Formula & Space group & System & Theory & Remark & Result \\
\hline
Ti3In2 & R-3m & (0001) surface, 9.8 Å film & DFT (PBEsol) & - & average nearest-neighbor distance 2.773 Å; distance between the top and bottom atomic planes of the slab 8.203 Å; shortest interatomic distance d$_{min}$ 2.713 Å \\
SnNiCuAg & No. 11 & (010) slab, 6.5 Å thin film & vdW-DF2 & - & work function φ 4.81 eV \\
LaBaNO & No. 29 & (010) slab, 8.6 Å thin film & hybrid DFT (HSE06) & - & calculated smallest direct gap 1.227 eV \\
Ni$_{3}$TlO$_{6}$ & No. 12 & (010) slab, 12.7 Å thin film & r²SCAN+rVV10 & doubtful: it includes the strain energy of another functional's geometry & E$_{surf}$ 1.15 J/m^2 \\